Crystal; Symmetry; Theory; Result
LaRhSn5; P4/mmm; DFT-r2SCAN; "imaginary part of the interband dielectric function at 0.5 eV 54; imaginary part of the interband dielectric function at 0.75 eV 55; imaginary part of the interband dielectric function at 1 eV 53; imaginary part of the interband dielectric function at 1.25 eV 44; imaginary part of the interband dielectric function at 1.5 eV 38; imaginary part of the interband dielectric function at 2 eV 30"
Mg2Pd2Al3; C2/m; DFT-r2SCAN; "imaginary part of the interband dielectric function at 0.5 eV 57; imaginary part of the interband dielectric function at 0.75 eV 38; imaginary part of the interband dielectric function at 1 eV 28; imaginary part of the interband dielectric function at 1.25 eV 26; imaginary part of the interband dielectric function at 1.5 eV 21; imaginary part of the interband dielectric function at 2 eV 20"
MoIr₃Al₂; P4/mmm, tetragonal; DFT-r2SCAN; "imaginary part of the interband dielectric function at 3 eV 19; imaginary part of the interband dielectric function at 5 eV 9.0"
Ti₃Al (trititanium aluminide); P6₃/mmc, hexagonal; DFT-r2SCAN; "imaginary part of the interband dielectric function at 0.5 eV 80; imaginary part of the interband dielectric function at 0.75 eV 57; imaginary part of the interband dielectric function at 1 eV 43; imaginary part of the interband dielectric function at 1.25 eV 32; imaginary part of the interband dielectric function at 1.5 eV 24; imaginary part of the interband dielectric function at 2 eV 26"
ScZrPTe; R3m, rhombohedral; DFT-r2SCAN; "imaginary part of the interband dielectric function at 3 eV 12; imaginary part of the interband dielectric function at 5 eV 7.8"
Ca₂YAl; P4mm, tetragonal; DFT-r2SCAN; "imaginary part of the interband dielectric function at 3 eV 5.6; imaginary part of the interband dielectric function at 5 eV 3.5"
MgZr; P-3m1; DFT-r2SCAN; "imaginary part of the interband dielectric function at 0.5 eV 80; imaginary part of the interband dielectric function at 0.75 eV 60; imaginary part of the interband dielectric function at 1 eV 41; imaginary part of the interband dielectric function at 1.25 eV 42; imaginary part of the interband dielectric function at 1.5 eV 34; imaginary part of the interband dielectric function at 2 eV 21"
Sr₂Ir₁₂Si₇; P-3, trigonal; DFT-r2SCAN; "imaginary part of the interband dielectric function at 0.5 eV 58; imaginary part of the interband dielectric function at 0.75 eV 37; imaginary part of the interband dielectric function at 1 eV 26; imaginary part of the interband dielectric function at 1.25 eV 31; imaginary part of the interband dielectric function at 1.5 eV 31; imaginary part of the interband dielectric function at 2 eV 22"
MgNiGe; Pnma; DFT-r2SCAN; "imaginary part of the interband dielectric function at 3 eV 9.9; imaginary part of the interband dielectric function at 5 eV 7.1"
Mg₃Pt₁₂Ge; P4/mmm, tetragonal; DFT-r2SCAN; "imaginary part of the interband dielectric function at 0.5 eV 53; imaginary part of the interband dielectric function at 0.75 eV 43; imaginary part of the interband dielectric function at 1 eV 35; imaginary part of the interband dielectric function at 1.25 eV 32; imaginary part of the interband dielectric function at 1.5 eV 34; imaginary part of the interband dielectric function at 2 eV 37"
La7Co2Ag2; Imm2; DFT-r2SCAN; "imaginary part of the interband dielectric function at 0.5 eV 114; imaginary part of the interband dielectric function at 0.75 eV 68; imaginary part of the interband dielectric function at 1 eV 46; imaginary part of the interband dielectric function at 1.25 eV 33; imaginary part of the interband dielectric function at 1.5 eV 28; imaginary part of the interband dielectric function at 2 eV 20"
Sc₂Rh₄GaSn; R-3m, rhombohedral; DFT-r2SCAN; "imaginary part of the interband dielectric function at 3 eV 15; imaginary part of the interband dielectric function at 5 eV 14"